[LDA against the same structure relaxed again] monoclinic cobalt monogermanide, compare: structure: E − E_ref (LDA, ref: lower-energy structure in the trial report) = -12 meV/atom
[LDA against the same structure relaxed again] calcium metaborate(I), compare: structure: E − E_ref (LDA, ref: lower-energy structure in the trial report) = 59 meV/atom